TaRuCoGa intermetallic (space group F-43m), -1% (111) biaxial strain | PBEsol+DMFT | highest long-lived on-site d-electron moment in the paramagnetic (PM) phase: 0.543 Bohr magnetons | largest equal-time local magnetic moment of any d shell: 1.483 Bohr magnetons | mass enhancement factor: 1.718
Cr2Rh5Pt (space group I4/mmm) | PBEsol+DMFT | highest long-lived on-site d-electron moment in the paramagnetic (PM) phase: 1.916 Bohr magnetons | largest equal-time local magnetic moment of any d shell: 2.755 Bohr magnetons | mass enhancement factor: 2.777
gadolinium manganese ruthenium germanide GdMnRuGe2 (space group I-4m2) | PBEsol+DMFT (remark: not the ground state) | highest long-lived on-site d-electron moment in the paramagnetic (PM) phase: 2.757 Bohr magnetons | largest equal-time local magnetic moment of any d shell: 3.097 Bohr magnetons
MoSn2S6 (space group P-31m) | PBEsol+DMFT | highest long-lived on-site d-electron moment in the paramagnetic (PM) phase: 0.397 Bohr magnetons | largest equal-time local magnetic moment of any d shell: 1.873 Bohr magnetons | mass enhancement factor: 1.234